Simulation summary

Adsorbed atomic Br on the (100) surface of Cu [Fm-3m] (unreconstructed, with the step along [011], on the vicinal (9 -1 1) surface with terraces 11.4 Å wide, one Br per 7.6 Å of step, with Br in the terrace's middle, bonded to 2 Cu of the terrace) was studied in DFT-PBEsol, where its height relative to the unrelaxed terrace equals 2.03 angstrom and its minimum Br-Cu distance equals 2.39 angstrom.